DFT results

With WC, we obtain for the (110) surface of Zr2Ni2In [Cmmm] (11.3 Å film) a work function of 3.27 eV.
With rVV10, we obtain for the (10-10) surface of HgBi2 [P-3m1] (15.6 Å film) a density of states within about 0.2 eV of the Fermi level of 0.478 states/eV per atom.
With r2SCAN meta-GGA, we obtain for BaCu2Al3 [Cmcm, orthorhombic] a density of states within about 0.4 eV of the Fermi level of 0.263 states/eV per atom.
Calculations on neutral interstitial H (H(i)) in LiCaUF8 [I-4, tetragonal] (cell size N_atoms = 33) with DFT (PBEsol) yield a largest shift of a host atom of 0.543 Å.
Calculations on the (100) surface of Cd3S2Te [Imm2] (8.5 Å film) with Stillinger-Weber (force field) yield a surface energy of 0.76 J/m2.
With DFT (PBEsol), we obtain for a Fe substitutional on Au (Fe(Au)) (next to 9 Au and 3 Sn) in zeta′-Au5Sn (1/20 substitution) a substitution energy of 0.89 eV.
Calculations on a (010) slab of RuRh2Co2Al5 [Cm, monoclinic] (8.2-Å-thick slab) with GAM yield a work function of 4.66 eV.
Calculations on a (110) slab of Ag4Al [I4/m, tetragonal] (9.0-Å-thick slab) with DFT-LDA (remark: doubtful) yield a density of states within about 0.2 eV of the Fermi level of 0.315 states/eV per atom.
Calculations on a K substitutional on Sr (K(Sr)) in Sr6TiO8 [Fm-3m, cubic] (1/12 substitution) with DD-r²SCANH (remark: doubtful) yield a net spin moment of the cell of 1 μB.
Calculations on a neutral Zr vacancy (V(Zr)) in Hf6Zr2N [Fm-3m, cubic] (36-atom supercell, referenced to the pure elements) with DFT (PBEsol) (remark: doubtful) yield a formation energy of 2.71 eV.
Calculations on a (110) slab of Hf2Au3 [P4/nmm, tetragonal] (9.9-Å-thick slab) with DFT (PBEsol) yield a calculated band gap of 0.00 eV.
With DFT-LDA, we obtain for a neutral N vacancy (next to 1 Ge, 2 Y and 1 Zn) in YZnGeN3 [Cc] (36-atom cell) a calculated widest gap near the Fermi level of 1.296 eV and a calculated gap between filled and empty levels of 0.000 eV.
Calculations on a (11-20) slab of TiVMo2N4 [P3m1, trigonal] (5.6-Å-thick slab) with r2SCAN meta-GGA yield a work function of 3.80 eV.
Calculations on SrPt2ZnIn [I-4m2, tetragonal] with HSE06 hybrid DFT yield a density of states within about 0.4 eV of the Fermi level of 0.356 states/eV per atom.
With r²SCAN+SOC, we obtain for a (11-20) slab of Rh3Cu [P-6m2, hexagonal] (6.7-Å-thick slab) a work function of 4.61 eV.
Calculations on a neutral Ti vacancy in TiMnGaC [P-6m2] (32-atom cell) with HSE06 hybrid DFT yield a density of states within about 0.4 eV of the Fermi level of 0.327 states/eV per atom, a spin polarisation near the Fermi level of 31.21 %, a net spin moment of the cell of 20 μB and a largest spin moment on one atom of 3.042 μB.
Calculations on a (001) slab of Ba2InO4 [I4/mmm, tetragonal] (19.8-Å-thick slab) with BLYP yield a work function of 3.89 eV.
Calculations on the (010) surface of Cu2SnS3 [Imm2] (17.1 Å film) with DFT-LDA yield a work function of 5.06 eV.
With HSE06+D3, we obtain for In2Al5GaSe4S4 [Cm] a volume of 24.7 Å³/atom.
Calculations on an In substitutional on Al (In(Al)) (5-fold site) in Ti2CoCu3Al2 [Pm, monoclinic] (x_In = 25%) with HSE06 hybrid DFT yield a density of states within about 0.4 eV of the Fermi level of 0.421 states/eV per atom.
Calculations on Ca2BiSbO7 [Imma, orthorhombic] with DFT (PBEsol) yield a calculated band gap of 0.81 eV.
With r²SCAN-L, we obtain for TiV3O8 [Immm, orthorhombic] a density of states within about 0.4 eV of the Fermi level of 0.477 states/eV per atom, a spin polarisation near the Fermi level of 97.76 % and a largest spin moment on one atom of 1.045 μB.
With HSE06 hybrid DFT, we obtain for Zr3W3Al2C4 [P3m1] a density of states within about 0.4 eV of the Fermi level of 0.330 states/eV per atom.
Calculations on a Zr substitutional on Sn (Zr(Sn)) in calcium orthostannate (Ca2SnO4) [Pbam, orthorhombic] (1/4 substitution) with r²SCAN+D3(BJ)-ATM yield a substitution energy of -5.12 eV.